Calculated properties

formula & symmetry & method & result \\
\hline
thallium chromium bromide Tl$_{4}$CrBr$_{6}$ & P4/mnc & r2SCAN+U+rVV10 & Cr–Br nearest-neighbor distance 2.53 angstrom; Tl–Br nearest-neighbor distance 3.21 angstrom \\
AgPdO(AsO$_{4}$) & C2/c & DFT (r2SCAN) & Im ε$_{inter}$ at ħω = 0.5 eV 21; Im ε$_{inter}$ at ħω = 0.75 eV 17; Im ε$_{inter}$ at ħω = 1 eV 8.3; Im ε$_{inter}$ at ħω = 1.25 eV 2.9; Im ε$_{inter}$ at ħω = 1.5 eV 8.2; Im ε$_{inter}$ at ħω = 2 eV 6.1 \\